Computed values

- wurtzite AlN, Zr_Al-Ti_Al associate, charge -1, spin 1/2, about Cs symmetry, nucleus: N with 2 Al at 1.80 Å, 1 Ti at 2.05 Å and 1 Zr at 2.09 Å, 2.09 Å from the atom with the most spin: DD-PBE0 on HSE06 geometries (remark: the ground state is unsure) ¹⁴N isotropic hyperfine coupling constant -2.19 MHz, ¹⁴N dipolar HFCC A_dip (A∥ = A_iso + 2A_dip) 1.20 MHz, ¹⁴N quadrupole coupling constant e²qQ/h -0.99 MHz, Voronoi atomic spin population ρ 0.040 electrons
- gaseous VCpF⁺, cation of: (cyclopentadienyl)fluorovanadium: ωB97M-V//ωB97X-D3(BJ) ground-state 2S + 1 value 3
- amorphous Si3N4 with 4.3 NH2 and 4.3 NH per nm², Si atom (in a molecule with no bond to the surface; bonded to N and 3 C) of intact adsorbed SiMe3(NMe2), coverage 0.86 per nm²: r2SCAN ΔSCF on r2SCAN+rVV10 geometries (remark: not checked against measurements; one small patch, and a learned potential made the glass; the surface is metastable, as it has a lower form) ΔBE(Si 2p3/2) vs. Si bonded to N and 3 C in Me3SiNMe2(g) -0.60 eV, ΔEB^IS(Si 2p3/2) with respect to Si bound to N and 3 C in gaseous DMATMS 0.27 eV, final-state (screening) contribution to the Si 2p3/2 binding-energy shift relative to Si bonded to N and 3 C in gaseous SiMe3(NMe2) -0.87 eV
- the reaction Ta(N(CH3)2)2* → Ta(N(CH3)2)* + N(CH3)2* on Al-terminated Al3Ta(110) precovered with 17.2 Al per nm², 1.4 nm² cell: harmonic transition-state theory on r2SCAN+rVV10//rev-vdW-DF2 (remark: the same calculation in rev-vdW-DF2 missed its lab check on clean surfaces' barriers; the surface itself rearranges; an adsorbed state may be short-lived; a lower path, on which other bonds change too, may exist) log10 of the reverse rate constant in s⁻¹ at 300 °C, per site at unit coverages 2.6
- β-ZrF₄(100) surface, ligand transfer F* + SiCl4 → Cl* + SiFCl3, which hands Cl to a top Zr atom (originally bonded to 6 F; already with 1 Cl in place of as many F), in-plane supercell area: 1.54 nm2: transition-state theory on r2SCAN+rVV10 (remark: this method missed its lab check on barriers) log10 of the rate per vacant site in s⁻¹ for barrier crossing from the gas phase, 1 Torr and 150 °C -4.3, log10 of the rate per vacant site in s⁻¹ for barrier crossing from the gas phase, 1 Torr and 250 °C -3.5, log10 of the rate per vacant site in s⁻¹ for barrier crossing from the gas phase, 1 Torr and 350 °C -2.8, log10 of the unimolecular rate constant in s⁻¹ at 150 °C, adsorbed state to transition state 1.2, log10 of the unimolecular rate constant in s⁻¹ at 250 °C, adsorbed state to transition state 3.2, log10 of the unimolecular rate constant in s⁻¹ at 350 °C, adsorbed state to transition state 4.5
- amorphous Ga-Zn-O with Ga:Zn = 2:1, Zn atom (bonded to 4 O at 1.84 to 2.09 Å), sample 6, generated by quenching, no defect introduced: r2SCAN with semicore states (remark: such values missed their lab check; a learned potential made the glass; the sign means little, as η is near 1) zinc-67 quadrupolar coupling C_Q 29.7 MHz
- amorphous phase of In-Ga-Zn-O with 2:3:1 cation stoichiometry, O atom (bonded to 1 In and 2 Ga; 3.42 Å from the defect) at an O vacancy holding one H (charge +1; as H on metal; the missing O was bonded to 1 In, 2 Ga and 1 Zn; nearest metals Ga at 1.8 Å, Zn at 2.2 Å, In at 2.4 Å, Ga at 3.1 Å and Zn at 3.5 Å): LAK on r2SCAN geometries (remark: such values missed their lab check; a learned potential made the glass; includes a lasting rearrangement of the glass) ¹⁷O C_Q 4.90 MHz
- hydroxylated α-Al₂O₃(0001) surface with 5.1 terminal and 5.1 bridging OH groups per nm², reacted HNMe2 (turned into C2H8N (with H from the slab, with no bond to the surface)), 0.73 nm⁻² coverage: r2SCAN on r2SCAN+rVV10 geometries (remark: other products may be lower) adsorbate-induced vacuum level shift relative to the adsorbate-free surface -1.45 eV